DFT results

r2SCAN+rVV10 predicts that Zn$_{2}$Cu$_{2}$Ca$_{3}$P$_{4}$ (P$\bar{3}$m1) (-3% strain applied along the [0001] axis) has a strain energy of 5.820 meV per atom and a uniaxial stress (tension positive) of -3.376 GPa.